DFT results

ScRh$_{8}$ [No. 139] by DFT (r2SCAN) -> Sc 3d orbital occupancy per atom 1.8, Sc 3d-band center vs. E$_{F}$ (occupied states) -2.46 eV, Rh 4d orbital occupancy per atom 8.2, Rh 4d-band center vs. E$_{F}$ (occupied states) -2.82 eV